| Crystal | Symmetry | System | Functional | Remark | Defect formation enthalpy ΔHf [eV] |
|---|---|---|---|---|---|
| La2MnNiO6 | No. 14 | neutral interstitial O (O_i), 40-atom cell, from the pure elements | PBEsol | doubtful: the cells may differ in a second way, such as a distortion that only some of them made, so their differences needn't come from the stated change | 1.95 |
| AuAsTe | No. 62 | neutral interstitial As (As_i), 24-atom cell, from the pure elements | r2SCAN | - | 1.21 |
| MoBr4 | No. 12 | neutral Br monovacancy (V_Br) (site 1 of 3), 30-atom cell, Mo-rich | r2SCAN+rVV10 | - | 1.61 |
| CaPt2AlGe | No. 129 | neutral Ge antisite on the Al site (Ge_Al), 30-atom cell, from the pure elements | PBEsol | - | 0.54 |
| In3Ga2Al2As7 | No. 1 | neutral In antisite on the Ga site (In_Ga) (site 2 of 2), 28-atom cell, from the pure elements | r2SCAN | - | 0.15 |
| BaTiO3 | Amm2 | neutral O vacancy (next to 2 Ti), 30-atom cell, from the pure elements | PBEsol | - | 5.51 |
| ScAsTe | No. 129 | neutral interstitial Sc (Sc_i), 24-atom cell, from the pure elements | r2SCAN | doubtful | -0.15 |
| VAl4O7 | No. 63 | neutral O monovacancy (v_O) (site 3 of 3), 24-atom cell, from the pure elements | r2SCAN+D3(BJ)-ATM | doubtful: it includes the strain energy of another functional's geometry | 6.52 |
| Ba2GaAl4Si3 | No. 115 | neutral Ga antisite on the Si site (Ga_Si) (4-fold site), 40-atom cell, from the pure elements | MACE-MPA-0 (machine-learned potential) | - | -0.45 |
| Y3Zr2N4 | P-3m1 | neutral Zr vacancy, 36-atom cell, from the pure elements | r2SCAN | - | 4.72 |
| ZrBi | No. 198 | neutral C interstitial (C_i), 32-atom cell, Zr-rich | HSE06 | doubtful: it includes the strain energy of another functional's geometry | 1.38 |
| Ti2CoNiSi2 | No. 26 | neutral Ni monovacancy (V_Ni), 24-atom cell, from the pure elements | mBEEF | doubtful: it includes the strain energy of another functional's geometry | 2.66 |
| Li2BaTiO4 | No. 121 | neutral Ti antisite on the Li site (Ti_Li), 32-atom cell, from the pure elements | MACE-MPA-0 (machine-learned potential) | - | 1.83 |
| Ba2Au3Sn4As | No. 115 | neutral Ba monovacancy (V_Ba), 30-atom cell, from the pure elements | PBEsol | doubtful | 3.59 |
| CaV4O8 | No. 1 | neutral interstitial O (O_i), 26-atom cell, from the pure elements | HSE06 | doubtful: it includes the strain energy of another functional's geometry | -0.31 |
| Co4Ni3 | No. 176 | neutral Ni monovacancy (V_Ni), 28-atom cell, Ni-rich | r2SCAN | - | 1.72 |
| TlGeSbBr6 | P312 | neutral Li interstitial, 27-atom cell, from the pure elements | HSE06 | doubtful: it includes the strain energy of another functional's geometry | -0.59 |
| BaSnZnSb2 | Cc | neutral Ba vacancy, 30-atom cell, from the pure elements | r2SCAN+SOC | doubtful: it includes the strain energy of another functional's geometry | 3.16 |
| SnZnSe2 | No. 59 | neutral Sn antisite on the Zn site (Sn_Zn), 32-atom cell, from the pure elements | MACE-MPA-0 (machine-learned potential) | - | 1.15 |
| CuGa4AlO8 | F-43m | neutral Al-on-Ga antisite, 28-atom cell, from the pure elements | HSE06 | doubtful: it includes the strain energy of another functional's geometry | -2.97 |
| Ni8Al | No. 139 | neutral N interstitial (N_i), 27-atom cell, Ni-rich | r2SCAN | - | 1.09 |
| full-Heusler TiMn2Al | - | neutral Ti monovacancy (V_Ti), 32-atom cell, from the pure elements | PBEsol | doubtful | 3.25 |
| GaAlPAs | No. 25 | neutral Ga antisite on the As site (Ga_As), 32-atom cell, from the pure elements | r2SCAN | - | 3.07 |
| Heusler TiCu2In | No. 225 | neutral Cu antisite on the Ti site (Cu_Ti), 32-atom cell, from the pure elements | PET-OMat-S (machine-learned potential) | - | 0.92 |
| SrScSb | No. 129 | neutral interstitial Sr (Sr_i), 24-atom cell, from the pure elements | optB86b-vdW | doubtful: it includes the strain energy of another functional's geometry | 2.78 |
| SrMgRh4 | No. 216 | neutral Sr monovacancy (V_Sr), 24-atom cell, from the pure elements | LDA | doubtful: it includes the strain energy of another functional's geometry | 3.34 |
| Fe3IrSi4 | R3 | neutral Si vacancy (next to 5 Fe, 2 Ir and 6 Si), 32-atom cell, from the pure elements | HSE06 | doubtful: it includes the strain energy of another functional's geometry | 1.00 |
| La3Rh2Pt7 | No. 12 | neutral Pt monovacancy (V_Pt) (7-fold site), 36-atom cell, from the pure elements | PBEsol | - | 2.44 |
| Sr2CaPd4Sb3 | No. 115 | neutral Sb monovacancy (V_Sb) (5-fold site), 30-atom cell, from the pure elements | optB88-vdW | doubtful: it includes the strain energy of another functional's geometry | 1.61 |
| Fe4Pt3Pd | No. 123 | neutral Fe monovacancy (V_Fe), 32-atom cell, from the pure elements | MACE-MPA-0 (machine-learned potential) | - | 1.31 |
| CaY2Cu2Al7 | No. 12 | neutral C interstitial (C_i), 36-atom cell, from the pure elements | MACE-MPA-0 (machine-learned potential) | - | 1.28 |
| Zr4SnSe5Te5 | No. 156 | neutral Se monovacancy (V_Se) (site 1 of 5), 45-atom cell, from the pure elements | r2SCAN+D3(BJ) | - | 3.69 |